First-principles data

With CCSD(T)//PBE0-D3(BJ), we obtain for the gas-phase reaction SiH3Cl → SiHCl + H2 (remark: the same calculation in ωB97M-V missed its lab check) a ΔH‡ (298 K), one step of 265.0 kJ mol⁻¹.
With CCSD(T)//ωB97X-D3(BJ), we obtain for the gas-phase abstraction pathway from MoF₅ + H to MoF₄ + HF (remark: the same calculation in ωB97M-V missed its lab check on activation energies; its basis overbinds saddles with such heavy atoms, so the barrier is probably too low) a transition-state enthalpy relative to the separated reactants at 298 K for the triplet pathway of 38.3 kJ mol⁻¹.
Calculations on the gas-phase reaction S(OtBu)2 → S(OH)(OtBu) + Me2C=CH2 with PBE0-D3(BJ) (remark: not checked against measurements) yield a ΔH‡ (298 K), one step of 194.9 kJ mol⁻¹ and an entropy change from reactants to transition state at 298 K and 1 bar, one step of 19 J/(mol K).
With ωB97M-V//ωB97X-D3(BJ), we obtain for the gas-phase abstraction Al(CH3CH(CH3)O)(CH3)2 + OH → Al(CH3CH(CH3)O)(CH2)(CH3) + H2O (remark: this method missed its lab check on activation energies; the saddle lies below the separated products) an enthalpy of activation at 298 K (doublet pathway, from separated reactants) of -96.5 kJ mol⁻¹.
With PBE0-D3(BJ)//ωB97X-D3(BJ), we obtain for the gas-phase ligand exchange TiI4 + SiCl4 → TiClI3 + SiCl3I (remark: not checked against measurements) a ΔH‡ (298 K, singlet path, vs. separated reactants) of 108.4 kJ mol⁻¹.
With r2SCAN-D4//PBE0-D3(BJ), we obtain for the gas-phase reaction MoO2Cl2 + H2O → MoO2Cl(OH) + HCl (remark: not checked against measurements; the barrier from the reactants' complex may be much higher) a one-step enthalpic barrier at 298 K, measured from the isolated reactants of 38.8 kJ mol⁻¹.
Calculations on the gas-phase oxygen transfer Ir(MeCp) + N2O → IrO(MeCp) + N2 with PW6B95-D3(BJ)//ωB97X-D3(BJ) (remark: the same calculation in ωB97M-V missed its lab check on activation energies; strong spin-orbit coupling is left out) yield a transition-state enthalpy relative to the separated reactants at 298 K for the triplet pathway of -122.9 kJ mol⁻¹.
Calculations on the gas-phase reaction Ti(OiPr)4 + SiH4 → TiH(OiPr)3 + SiH3(OiPr) with ωB97M-V//PBE0-D3(BJ) (remark: not checked against measurements; the saddle lies below the separated products; a lower saddle may have been missed) yield a one-step enthalpic barrier at 298 K, measured from the isolated reactants of 54.9 kJ mol⁻¹, a Δ‡G (one step, 298 K, 1 bar, from separated reactants) of 103 kJ mol⁻¹, a Δ‡G (one step, 500 K, 1 bar, from separated reactants) of 136 kJ mol⁻¹ and a Δ‡G (one step, 700 K, 1 bar, from separated reactants) of 168 kJ mol⁻¹.
Calculations on the gas-phase reaction SiMe3(OEt) + HF → SiMe3F + EtOH with r2SCAN-D4//PBE0-D3(BJ) (remark: not checked against measurements; the barrier from the reactants' complex may be much higher) yield a one-step enthalpic barrier at 298 K, measured from the isolated reactants of 58.9 kJ mol⁻¹.
Calculations on the gas-phase reaction Si(NMe2)3(OEt) → Si(NMe2)3(OH) + C2H4 with r2SCAN-D4//PBE0-D3(BJ) (remark: not checked against measurements) yield a ΔH‡ (298 K), one step of 248.6 kJ mol⁻¹.
With PBE0-D3(BJ), we obtain for the gas-phase reaction GeCl3(NHiPr) → GeCl3(NH2) + propene (remark: not checked against measurements) a ΔH‡ (298 K), one step of 274.0 kJ mol⁻¹ and an entropy change from reactants to transition state at 298 K and 1 bar, one step of 4 J/(mol K).
With PBE0-D3(BJ), we obtain for the gas-phase reaction In(NMe2)3 → InH(NMe2)2 + MeN=CH2 (remark: not checked against measurements) a ΔH‡ (298 K), one step of 155.6 kJ mol⁻¹ and an entropy change from reactants to transition state at 298 K and 1 bar, one step of -6 J/(mol K).
With PBE0-D3(BJ), we obtain for the gas-phase reaction SbH2(tBu) → SbH + isobutane (remark: not checked against measurements; the products need a change of spin) a ΔH‡ (298 K), one step of 172.2 kJ mol⁻¹ and an entropy change from reactants to transition state at 298 K and 1 bar, one step of 5 J/(mol K).
Calculations on the gas-phase reaction Zn(N(CH3)2)(C2H5) → ZnH(N(CH3)2) + C2H4 with optB88-vdW//PBE0-D3(BJ) (remark: the same calculation in ωB97M-V missed its lab check on main-group barriers) yield an enthalpy of activation at 298 K for a single step of 190.5 kJ mol⁻¹.
Calculations on the gas-phase reaction ZnH2 + H2S → ZnH(SH) + H2 with ωB97M-V//PBE0-D3(BJ) (remark: not checked against measurements; the barrier from the reactants' complex may be much higher) yield a one-step enthalpic barrier at 298 K, measured from the isolated reactants of 68.0 kJ mol⁻¹, a Δ‡G (one step, 298 K, 1 bar, from separated reactants) of 102 kJ mol⁻¹, a Δ‡G (one step, 500 K, 1 bar, from separated reactants) of 125 kJ mol⁻¹ and a Δ‡G (one step, 700 K, 1 bar, from separated reactants) of 147 kJ mol⁻¹.
Calculations on the gas-phase addition MoO2Br2 + Si2H6 → MoO(SiH3O)(SiH3)Br2 with ωB97M-V//ωB97X-D3(BJ) (remark: not checked against measurements) yield a ΔH‡ (298 K, singlet path, vs. separated reactants) of 132.3 kJ mol⁻¹.
Calculations on the gas-phase reaction Hf(CH3)2Cp2 + Si(OH)(NH2)3 → Hf(OSi(NH2)3)(CH3)Cp2 + CH4 (second reactant: a molecular model of a silanol on nitride; surface modeled: silicon nitride) with ωB97M-V//ωB97X-D3(BJ) (remark: not checked against measurements) yield a ΔH‡ (298 K, singlet path, vs. separated reactants) of 9.0 kJ mol⁻¹.
With PW6B95-D3(BJ)//ωB97X-D3(BJ), we obtain for the protonolysis reaction SiH(CH₃)₃(g) + HI(g) → SiHI(CH₃)₂(g) + CH₄(g) (remark: the same calculation in ωB97M-V missed its lab check on activation energies) a ΔH‡ (298 K, singlet path, vs. separated reactants) of 129.2 kJ mol⁻¹.
With r2SCAN-D4//PBE0-D3(BJ), we obtain for the gas-phase reaction SnH3Et → SnH2 + C2H6 (remark: not checked against measurements) a ΔH‡ (298 K), one step of 200.0 kJ mol⁻¹.
Calculations on the gas-phase reaction In(OtBu)3 + NH3 → In(NH2)(OtBu)2 + tBuOH with ωB97M-V//PBE0-D3(BJ) (remark: not checked against measurements; the saddle lies below the separated products; the reactants first form a complex; the barrier from the reactants' complex may be much higher) yield a one-step enthalpic barrier at 298 K, measured from the isolated reactants of -38.7 kJ mol⁻¹, a Δ‡G (one step, 298 K, 1 bar, from separated reactants) of 6 kJ mol⁻¹, a Δ‡G (one step, 500 K, 1 bar, from separated reactants) of 36 kJ mol⁻¹ and a Δ‡G (one step, 700 K, 1 bar, from separated reactants) of 66 kJ mol⁻¹.
Calculations on the gas-phase reaction Ta(NtBu)(NEtMe)3 + HF → Ta(NtBu)F(NEtMe)2 + HNEtMe with ωB97M-V//PBE0-D3(BJ) (remark: not checked against measurements; the reactants first form a complex; the barrier from the reactants' complex may be much higher) yield a one-step enthalpic barrier at 298 K, measured from the isolated reactants of -34.3 kJ mol⁻¹, a Δ‡G (one step, 298 K, 1 bar, from separated reactants) of 13 kJ mol⁻¹, a Δ‡G (one step, 500 K, 1 bar, from separated reactants) of 45 kJ mol⁻¹ and a Δ‡G (one step, 700 K, 1 bar, from separated reactants) of 78 kJ mol⁻¹.
With ωB97M-V//ωB97X-D3(BJ), we obtain for the formation of MoH(O)(SiH₃O)I₂ from MoO₂I₂ and SiH₄ via gas-phase addition (remark: not checked against measurements) a ΔH‡ (298 K, singlet path, vs. separated reactants) of 83.4 kJ mol⁻¹.
Calculations on ligand exchange between NbCl₅ and SiH₃N(CH₃)₂ to give Nb(N(CH₃)₂)Cl₄ and SiH₃Cl in the gas phase with ωB97M-V//ωB97X-D3(BJ) (remark: not checked against measurements) yield a ΔH‡ (298 K, singlet path, vs. separated reactants) of 11.0 kJ mol⁻¹.
Calculations on the gas-phase reaction Al(CH3CH(CH2)CH3)2(acac) → AlH(CH3CH(CH2)CH3)(acac) + CH3C(CH2)CH3 (acac: acetylacetonate) with r2SCAN-D4//PBE0-D3(BJ) (remark: the same calculation in ωB97M-V missed its lab check on main-group barriers) yield an enthalpy of activation at 298 K for a single step of 183.6 kJ mol⁻¹.
With ωB97M-V//PBE0-D3(BJ), we obtain for the gas-phase reaction Ir(Me-amd)(chd) + H2 → IrH(chd) + HMe-amd (Me-amd: N,N'-dimethylacetamidinato, chd: 1,3-cyclohexadiene) (remark: not checked against measurements; the saddle lies below the separated products; oxidative addition wasn't searched) a one-step enthalpic barrier at 298 K, measured from the isolated reactants of 56.3 kJ mol⁻¹, a Δ‡G (one step, 298 K, 1 bar, from separated reactants) of 94 kJ mol⁻¹, a Δ‡G (one step, 500 K, 1 bar, from separated reactants) of 120 kJ mol⁻¹ and a Δ‡G (one step, 700 K, 1 bar, from separated reactants) of 146 kJ mol⁻¹.
With rev-vdW-DF2//PBE0-D3(BJ), we obtain for the gas-phase reaction Zr(CH3O)(MeCp)2(CH3) → Zr(cyclo[C(CH2)CHCHCHCH])(MeCp)(CH3) + CH3OH (remark: the same calculation in ωB97M-V missed its lab check on main-group barriers; the saddle lies below the separated products) an enthalpy of activation at 298 K for a single step of 167.6 kJ mol⁻¹.
Calculations on the gas-phase reaction TaI5 + NH3 → TaI4(NH2) + HI with r2SCAN-D4//ωB97M-V (remark: not checked against measurements; the barrier from the reactants' complex may be much higher) yield a one-step enthalpic barrier at 298 K, measured from the isolated reactants of 19.3 kJ mol⁻¹.
With CCSD(T)//PBE0-D3(BJ), we obtain for the gas-phase reaction Cd(OiPr)2 → Cd(OH)(OiPr) + propene (remark: not checked against measurements) a ΔH‡ (298 K), one step of 249.8 kJ mol⁻¹.
Calculations on the gas-phase reaction Y(OEt)3 → Y(OH)(OEt)2 + C2H4 with PBE0-D3(BJ) (remark: not checked against measurements) yield a ΔH‡ (298 K), one step of 273.6 kJ mol⁻¹ and an entropy change from reactants to transition state at 298 K and 1 bar, one step of 2 J/(mol K).
With PBE0-D3(BJ), we obtain for the gas-phase reaction P(NEtMe)3 → PH(NEtMe)2 + MeN=CHMe (remark: not checked against measurements) a ΔH‡ (298 K), one step of 253.1 kJ mol⁻¹ and an entropy change from reactants to transition state at 298 K and 1 bar, one step of 1 J/(mol K).
Calculations on the gas-phase reaction Te(NHtBu)2 → Te(NH2)(NHtBu) + Me2C=CH2 with PBE0-D3(BJ) (remark: not checked against measurements) yield a ΔH‡ (298 K), one step of 254.0 kJ mol⁻¹ and an entropy change from reactants to transition state at 298 K and 1 bar, one step of 3 J/(mol K).
Calculations on the gas-phase oxidative addition WCp2 + NH3 → WH(NH2)Cp2 with PBE0-D3(BJ)//ωB97X-D3(BJ) (remark: the same calculation in ωB97M-V missed its lab check on activation energies; strong spin-orbit coupling is left out) yield a transition-state enthalpy relative to the separated reactants at 298 K for the triplet pathway of 138.2 kJ mol⁻¹.